HSE06 + spin-orbit coupling run on monoclinic Cu2SiSe3 (space group #9), n-type conduction finished: thermoelectric power at 900 K and a carrier density of 1e+18 cm⁻³ = -462 uV/K, thermoelectric power at 900 K and a carrier density of 1e+19 cm⁻³ = -276 uV/K, thermoelectric power at 900 K and a carrier density of 1e+20 cm⁻³ = -158 uV/K, thermoelectric power at 900 K and a carrier density of 1e+21 cm⁻³ = -87 uV/K
HSE06 + spin-orbit coupling run on BaYS2F (space group P4/mmm), holes finished: thermoelectric power at 900 K and a carrier density of 1e+18 cm⁻³ = 645 uV/K, thermoelectric power at 900 K and a carrier density of 1e+19 cm⁻³ = 448 uV/K, thermoelectric power at 900 K and a carrier density of 1e+20 cm⁻³ = 261 uV/K, thermoelectric power at 900 K and a carrier density of 1e+21 cm⁻³ = 133 uV/K
HSE06 + spin-orbit coupling run on Cu2HgO4 (space group I41/a), electrons finished: thermoelectric power at 900 K and a carrier density of 1e+18 cm⁻³ = -705 uV/K, thermoelectric power at 900 K and a carrier density of 1e+19 cm⁻³ = -507 uV/K, thermoelectric power at 900 K and a carrier density of 1e+20 cm⁻³ = -310 uV/K, thermoelectric power at 900 K and a carrier density of 1e+21 cm⁻³ = -124 uV/K
HSE06 + spin-orbit coupling run on monoclinic LaScGeO5 (space group #15), positive charge carriers (holes) finished: thermoelectric power at 900 K and a carrier density of 1e+18 cm⁻³ = 863 uV/K, thermoelectric power at 900 K and a carrier density of 1e+19 cm⁻³ = 664 uV/K, thermoelectric power at 900 K and a carrier density of 1e+20 cm⁻³ = 466 uV/K, thermoelectric power at 900 K and a carrier density of 1e+21 cm⁻³ = 271 uV/K
HSE06 + spin-orbit coupling run on monoclinic Se2O5 (space group #14), n-type conduction finished: thermoelectric power at 900 K and a carrier density of 1e+18 cm⁻³ = -778 uV/K, thermoelectric power at 900 K and a carrier density of 1e+19 cm⁻³ = -580 uV/K, thermoelectric power at 900 K and a carrier density of 1e+20 cm⁻³ = -381 uV/K, thermoelectric power at 900 K and a carrier density of 1e+21 cm⁻³ = -186 uV/K
HSE06 + spin-orbit coupling run on monoclinic BaSr5Te6 (space group #12), n-type conduction finished: thermoelectric power at 900 K and a carrier density of 1e+18 cm⁻³ = -619 uV/K, thermoelectric power at 900 K and a carrier density of 1e+19 cm⁻³ = -421 uV/K, thermoelectric power at 900 K and a carrier density of 1e+20 cm⁻³ = -228 uV/K, thermoelectric power at 900 K and a carrier density of 1e+21 cm⁻³ = -75 uV/K
HSE06 + spin-orbit coupling run on 2H-AgGaO2 (space group #194), positive charge carriers (holes) finished: thermoelectric power at 900 K and a carrier density of 1e+18 cm⁻³ = 851 uV/K, thermoelectric power at 900 K and a carrier density of 1e+19 cm⁻³ = 652 uV/K, thermoelectric power at 900 K and a carrier density of 1e+20 cm⁻³ = 454 uV/K, thermoelectric power at 900 K and a carrier density of 1e+21 cm⁻³ = 255 uV/K
r²SCAN + spin-orbit coupling run on bulk Janus 3R-MoSeS, positive charge carriers (holes) (remark: The undoped crystal's own electrons and holes change the coefficient by 10 μV/K or more up to 10¹⁸ per cm³ at 900 K, and the second set's often at heavier doping and lower temperature too. Those values hang on the gap, and on giving electrons and holes the same relaxation time. r2SCAN usually makes a gap too narrow. HSE06 gives these bands a gap of 1.34 eV) finished: thermoelectric power at 900 K and a carrier density of 1e+18 cm⁻³ = 338 uV/K, thermoelectric power at 900 K and a carrier density of 1e+19 cm⁻³ = 412 uV/K, thermoelectric power at 900 K and a carrier density of 1e+20 cm⁻³ = 226 uV/K, thermoelectric power at 900 K and a carrier density of 1e+21 cm⁻³ = 85 uV/K
r²SCAN + spin-orbit coupling run on cubic YAuPb (space group #216), positive charge carriers (holes) (remark: The undoped crystal's own electrons and holes change the coefficient by 10 μV/K or more up to 10²⁰ per cm³ at 300 K, up to 10²⁰ at 600 K and up to 10²⁰ at 900 K, and the second set's often at heavier doping and lower temperature too. Those values, of which some even have their sign reversed, hang on the overlap, and on giving electrons and holes the same relaxation time. r2SCAN can close a real gap. HSE06 gives these bands no gap) finished: thermoelectric power at 900 K and a carrier density of 1e+18 cm⁻³ = -49 uV/K, thermoelectric power at 900 K and a carrier density of 1e+19 cm⁻³ = -45 uV/K, thermoelectric power at 900 K and a carrier density of 1e+20 cm⁻³ = -8 uV/K, thermoelectric power at 900 K and a carrier density of 1e+21 cm⁻³ = 61 uV/K
HSE06 + spin-orbit coupling run on orthorhombic Ba2TaO3N (space group #63), n-type conduction finished: thermoelectric power at 900 K and a carrier density of 1e+18 cm⁻³ = -574 uV/K, thermoelectric power at 900 K and a carrier density of 1e+19 cm⁻³ = -376 uV/K, thermoelectric power at 900 K and a carrier density of 1e+20 cm⁻³ = -179 uV/K
r²SCAN + spin-orbit coupling run on monoclinic LiGa(NH2)4 (space group #4), n-type conduction finished: thermoelectric power at 900 K and a carrier density of 1e+18 cm⁻³ = -538 uV/K, thermoelectric power at 900 K and a carrier density of 1e+19 cm⁻³ = -342 uV/K, thermoelectric power at 900 K and a carrier density of 1e+20 cm⁻³ = -159 uV/K
r²SCAN + spin-orbit coupling run on orthorhombic MgCd3O4 (space group #65), n-type conduction (remark: The undoped crystal's own electrons and holes change the coefficient by 10 μV/K or more up to 10¹⁸ per cm³ at 600 K and up to 10¹⁹ at 900 K, and the second set's often at heavier doping and lower temperature too. Those values hang on the gap, and on giving electrons and holes the same relaxation time. r2SCAN usually makes a gap too narrow. HSE06 gives these bands a gap of 1.33 eV) finished: thermoelectric power at 900 K and a carrier density of 1e+18 cm⁻³ = -146 uV/K, thermoelectric power at 900 K and a carrier density of 1e+19 cm⁻³ = -205 uV/K, thermoelectric power at 900 K and a carrier density of 1e+20 cm⁻³ = -87 uV/K
HSE06 + spin-orbit coupling run on orthorhombic AgTaO3, positive charge carriers (holes) finished: thermoelectric power at 900 K and a carrier density of 1e+18 cm⁻³ = 886 uV/K, thermoelectric power at 900 K and a carrier density of 1e+19 cm⁻³ = 688 uV/K, thermoelectric power at 900 K and a carrier density of 1e+20 cm⁻³ = 490 uV/K, thermoelectric power at 900 K and a carrier density of 1e+21 cm⁻³ = 293 uV/K
HSE06 + spin-orbit coupling run on orthorhombic Zn3O(SO4)2 (space group #63), n-type conduction finished: thermoelectric power at 900 K and a carrier density of 1e+18 cm⁻³ = -535 uV/K, thermoelectric power at 900 K and a carrier density of 1e+19 cm⁻³ = -339 uV/K, thermoelectric power at 900 K and a carrier density of 1e+20 cm⁻³ = -156 uV/K
r²SCAN + spin-orbit coupling run on Cd(BH4)2 (space group P42nm), electrons finished: thermoelectric power at 900 K and a carrier density of 1e+18 cm⁻³ = -551 uV/K, thermoelectric power at 900 K and a carrier density of 1e+19 cm⁻³ = -355 uV/K, thermoelectric power at 900 K and a carrier density of 1e+20 cm⁻³ = -182 uV/K
r²SCAN + spin-orbit coupling run on CsHgBr3 (space group P3121), holes finished: thermoelectric power at 900 K and a carrier density of 1e+18 cm⁻³ = 695 uV/K, thermoelectric power at 900 K and a carrier density of 1e+19 cm⁻³ = 498 uV/K, thermoelectric power at 900 K and a carrier density of 1e+20 cm⁻³ = 300 uV/K, thermoelectric power at 900 K and a carrier density of 1e+21 cm⁻³ = 104 uV/K
r²SCAN + spin-orbit coupling run on monoclinic K2HfF6 (space group #15), n-type conduction (remark: The electrons are so heavy that they may hop rather than move in bands, which the calculation assumes) finished: thermoelectric power at 900 K and a carrier density of 1e+18 cm⁻³ = -802 uV/K, thermoelectric power at 900 K and a carrier density of 1e+19 cm⁻³ = -604 uV/K, thermoelectric power at 900 K and a carrier density of 1e+20 cm⁻³ = -405 uV/K, thermoelectric power at 900 K and a carrier density of 1e+21 cm⁻³ = -204 uV/K
HSE run on xenotime-type DyAsO4, positive charge carriers (holes) finished: thermoelectric power at 900 K and a carrier density of 1e+18 cm⁻³ = 875 uV/K, thermoelectric power at 900 K and a carrier density of 1e+19 cm⁻³ = 676 uV/K, thermoelectric power at 900 K and a carrier density of 1e+20 cm⁻³ = 478 uV/K, thermoelectric power at 900 K and a carrier density of 1e+21 cm⁻³ = 280 uV/K
HSE06 + spin-orbit coupling run on Si2(CN2)N2 (space group Aea2), electrons finished: thermoelectric power at 900 K and a carrier density of 1e+18 cm⁻³ = -727 uV/K, thermoelectric power at 900 K and a carrier density of 1e+19 cm⁻³ = -529 uV/K, thermoelectric power at 900 K and a carrier density of 1e+20 cm⁻³ = -334 uV/K, thermoelectric power at 900 K and a carrier density of 1e+21 cm⁻³ = -158 uV/K
r²SCAN + spin-orbit coupling run on CaZn2P2 (space group P-3m1), electrons (remark: The undoped crystal's own electrons and holes change the coefficient by 10 μV/K or more up to 10¹⁸ per cm³ at 900 K, and the second set's often at heavier doping and lower temperature too. Those values hang on the gap, and on giving electrons and holes the same relaxation time. r2SCAN usually makes a gap too narrow. HSE06 gives these bands a gap of 1.51 eV) finished: thermoelectric power at 900 K and a carrier density of 1e+18 cm⁻³ = -656 uV/K, thermoelectric power at 900 K and a carrier density of 1e+19 cm⁻³ = -474 uV/K, thermoelectric power at 900 K and a carrier density of 1e+20 cm⁻³ = -281 uV/K, thermoelectric power at 900 K and a carrier density of 1e+21 cm⁻³ = -116 uV/K
r²SCAN + spin-orbit coupling run on tetragonal Ba2Ca2BiPO (space group #107), positive charge carriers (holes) (remark: The undoped crystal's own electrons and holes change the coefficient by 10 μV/K or more up to 10¹⁸ per cm³ at 300 K, up to 10¹⁹ at 600 K and up to 10¹⁹ at 900 K, and the second set's often at heavier doping and lower temperature too. Those values hang on the gap, and on giving electrons and holes the same relaxation time. r2SCAN usually makes a gap too narrow. HSE06 gives these bands a gap of 0.37 eV) finished: thermoelectric power at 900 K and a carrier density of 1e+18 cm⁻³ = 5 uV/K, thermoelectric power at 900 K and a carrier density of 1e+19 cm⁻³ = 99 uV/K, thermoelectric power at 900 K and a carrier density of 1e+20 cm⁻³ = 142 uV/K
HSE06 + spin-orbit coupling run on orthorhombic HfP2S6 (space group #43), n-type conduction finished: thermoelectric power at 900 K and a carrier density of 1e+18 cm⁻³ = -737 uV/K, thermoelectric power at 900 K and a carrier density of 1e+19 cm⁻³ = -539 uV/K, thermoelectric power at 900 K and a carrier density of 1e+20 cm⁻³ = -340 uV/K, thermoelectric power at 900 K and a carrier density of 1e+21 cm⁻³ = -142 uV/K
r²SCAN + spin-orbit coupling run on Ba(ClO3)2·H2O (space group C2/c), holes (remark: The holes are so heavy that they may hop rather than move in bands, which the calculation assumes) finished: thermoelectric power at 900 K and a carrier density of 1e+18 cm⁻³ = 834 uV/K, thermoelectric power at 900 K and a carrier density of 1e+19 cm⁻³ = 636 uV/K, thermoelectric power at 900 K and a carrier density of 1e+20 cm⁻³ = 438 uV/K, thermoelectric power at 900 K and a carrier density of 1e+21 cm⁻³ = 238 uV/K
HSE06 + spin-orbit coupling run on rhombohedral BiInSe2 (space group #160), n-type conduction finished: thermoelectric power at 900 K and a carrier density of 1e+18 cm⁻³ = 22 uV/K, thermoelectric power at 900 K and a carrier density of 1e+19 cm⁻³ = -91 uV/K, thermoelectric power at 900 K and a carrier density of 1e+20 cm⁻³ = -177 uV/K, thermoelectric power at 900 K and a carrier density of 1e+21 cm⁻³ = -95 uV/K
HSE06 + spin-orbit coupling run on orthorhombic ZrNiSi (space group #62), positive charge carriers (holes) finished: thermoelectric power at 900 K and a carrier density of 1e+18 cm⁻³ = -40 uV/K, thermoelectric power at 900 K and a carrier density of 1e+19 cm⁻³ = -39 uV/K, thermoelectric power at 900 K and a carrier density of 1e+20 cm⁻³ = -31 uV/K, thermoelectric power at 900 K and a carrier density of 1e+21 cm⁻³ = 38 uV/K
r²SCAN + spin-orbit coupling run on monoclinic CaGa4O7 (space group #15), positive charge carriers (holes) finished: thermoelectric power at 900 K and a carrier density of 1e+18 cm⁻³ = 740 uV/K, thermoelectric power at 900 K and a carrier density of 1e+19 cm⁻³ = 542 uV/K, thermoelectric power at 900 K and a carrier density of 1e+20 cm⁻³ = 342 uV/K, thermoelectric power at 900 K and a carrier density of 1e+21 cm⁻³ = 136 uV/K
r²SCAN + spin-orbit coupling run on shandite Co3InSnS2, positive charge carriers (holes) (remark: The undoped crystal's own electrons and holes change the coefficient by 10 μV/K or more up to 10¹⁹ per cm³ at 300 K, up to 10²⁰ at 600 K and up to 10²¹ at 900 K, and the second set's often at heavier doping and lower temperature too. Those values hang on the gap, and on giving electrons and holes the same relaxation time. r2SCAN usually makes a gap too narrow. HSE06 gives these bands a gap of 0.62 eV) finished: thermoelectric power at 900 K and a carrier density of 1e+18 cm⁻³ = 34 uV/K, thermoelectric power at 900 K and a carrier density of 1e+19 cm⁻³ = 38 uV/K, thermoelectric power at 900 K and a carrier density of 1e+20 cm⁻³ = 75 uV/K, thermoelectric power at 900 K and a carrier density of 1e+21 cm⁻³ = 140 uV/K
HSE06 + spin-orbit coupling run on orthorhombic SiTe (space group #36), n-type conduction finished: thermoelectric power at 900 K and a carrier density of 1e+18 cm⁻³ = -483 uV/K, thermoelectric power at 900 K and a carrier density of 1e+19 cm⁻³ = -362 uV/K, thermoelectric power at 900 K and a carrier density of 1e+20 cm⁻³ = -178 uV/K, thermoelectric power at 900 K and a carrier density of 1e+21 cm⁻³ = -85 uV/K
r²SCAN + spin-orbit coupling run on orthorhombic Li(NH3)I (space group #36), positive charge carriers (holes) finished: thermoelectric power at 900 K and a carrier density of 1e+18 cm⁻³ = 773 uV/K, thermoelectric power at 900 K and a carrier density of 1e+19 cm⁻³ = 575 uV/K, thermoelectric power at 900 K and a carrier density of 1e+20 cm⁻³ = 377 uV/K, thermoelectric power at 900 K and a carrier density of 1e+21 cm⁻³ = 187 uV/K
HSE run on tetragonal HoAgTe2 (space group #113), positive charge carriers (holes) finished: thermoelectric power at 900 K and a carrier density of 1e+18 cm⁻³ = 580 uV/K, thermoelectric power at 900 K and a carrier density of 1e+19 cm⁻³ = 386 uV/K, thermoelectric power at 900 K and a carrier density of 1e+20 cm⁻³ = 221 uV/K, thermoelectric power at 900 K and a carrier density of 1e+21 cm⁻³ = 123 uV/K
r²SCAN + spin-orbit coupling run on rhombohedral KPd2O3 (space group #166), n-type conduction (remark: The undoped crystal's own electrons and holes change the coefficient by 10 μV/K or more up to 10¹⁹ per cm³ at 600 K and up to 10²⁰ at 900 K, and the second set's often at heavier doping and lower temperature too. Those values, of which some even have their sign reversed, hang on the gap, and on giving electrons and holes the same relaxation time. r2SCAN usually makes a gap too narrow. HSE06 gives these bands a gap of 1.71 eV) finished: thermoelectric power at 900 K and a carrier density of 1e+18 cm⁻³ = 130 uV/K, thermoelectric power at 900 K and a carrier density of 1e+19 cm⁻³ = 104 uV/K, thermoelectric power at 900 K and a carrier density of 1e+20 cm⁻³ = -155 uV/K, thermoelectric power at 900 K and a carrier density of 1e+21 cm⁻³ = -229 uV/K
HSE06 + spin-orbit coupling run on TiP-type HfAs, n-type conduction finished: thermoelectric power at 900 K and a carrier density of 1e+18 cm⁻³ = -29 uV/K, thermoelectric power at 900 K and a carrier density of 1e+19 cm⁻³ = -29 uV/K, thermoelectric power at 900 K and a carrier density of 1e+20 cm⁻³ = -31 uV/K, thermoelectric power at 900 K and a carrier density of 1e+21 cm⁻³ = -43 uV/K